crystal & symmetry & functional & theoretical electronic band gap [eV] \\
\hline
NbOCl3 & Imm2 & r2SCAN+D4 & 2.95 \\